According to r²SCAN, V4Ru5Zn [P4/mmm, tetragonal] has a calculated band gap of 0.00 eV. At the HSE06 level, Rb2ThCl8 [C2/m, monoclinic] shows a calculated band gap of 4.35 eV.